Calculated properties

A Be dopant on an In site (Be_In) in zinc blende InAs in F-43m, no. 216 (charge -1) was studied in r2SCAN (remark: the host's gap nearly or wholly closes in this functional), where its on-site force constant of Be (in any direction) equals 5.3 eV/Å². a t-HfO2 (110) slab in vacuum (P42/nmc, 8 cation layers) (indexed on a 3.6 × 3.6 × 5.2 Å cell, with 2 × (O replaced by 2 F) on each face per 26 Å² cell) was studied in r2SCAN on r2SCAN+rVV10 geometries (remark: not checked against measurements; it may have no barrier to the lower form; only metastable), where its surface energy (mean of both faces, relative to the crystal and free HF and H2O at 0 K) equals -1.7 J/m2, its energy relative to the bulk monoclinic (P21/c) phase and free HF and H2O at 0 K equals -188.1 meV per cation, its energy change from the bare film (per O replaced by 2 F, taking up HF and giving off H2O, negative if favorable) equals -2.850 eV and its magnitude of the difference between its faces' vacuum levels equals 0.03 eV. a regular Si-O bond near the interface of orthorhombic Hf0.5Zr0.5O2(100) on amorphous SiO2 (0.6 Å into the amorphous SiO2 from interface 1, total charge 0, reaction: among the atoms of Si-O + HF, a step that breaks Hf-O, Hf-O, Si-O, Si-F and O-H and forms Hf-O, Hf-O, Si-F, Si-O and O-H) was studied in r2SCAN+rVV10 + transition-state theory with a kT/h prefactor (remark: one path at one site in one model; a more direct path may be much lower; may include a change elsewhere in the stack; more than one step, with one saddle converged; not checked against measurements), where its log10 of the zero-point-corrected forward rate per second (at 125 °C) equals -13.6 and its log10 of the zero-point-corrected forward rate per second (at 400 °C) equals -2.5. The etch reaction MgF2(s) + 2 NH3(g) → MgF2(NH3)2(g) of bulk MgF2 in P42/mnm was studied in r2SCAN+rVV10, where its overall reaction energy per atom removed equals 2.06 eV.